Task: estimate the DD-PBE0 on HSE06 geometries result for a Pt dopant on a Si site in 4H-carborundum [P6₃mc, #186] (4H polytype, charge -2, spin 1, on the hexagonal site of Si, about C3v symmetry, nucleus: Pt with 4 C at 2.09 to 2.13 Å, part of the defect and with the most spin) (remark: transition-metal guests' couplings missed their lab check; the ground state is unsure; much of the isotropic part may be the PAW potential's error; the orbital term is left out, and may be large).
Answer: A_iso(¹⁹⁵Pt) -402 MHz

Q: What does PBEsol on HSE06 geometries give for a Pt dopant on an Al site in aluminium nitride (charge +1, spin 1, about C3v symmetry, nucleus: Pt with 4 N at 2.03 to 2.05 Å, part of the defect and with the most spin) (remark: transition-metal guests' couplings missed their lab check; much of the isotropic part may be the PAW potential's error; the orbital term is left out, and may be large)?
A: The A_iso(¹⁹⁵Pt) is -535 MHz.

Task: estimate the DD-PBE0 on HSE06 geometries result for Pt on Ti's site in tetragonal SrTiO3 [I4/mcm] (charge -1, spin 1/2, about C1 symmetry, nucleus: Pt with 6 O at 2.00 to 2.17 Å, part of the defect and with the most spin) (remark: transition-metal guests' couplings missed their lab check; much of the isotropic part may be the PAW potential's error; some of the distortion may be the host's own; the orbital term is left out, and may be large).
Answer: A_iso(¹⁹⁵Pt) -120 MHz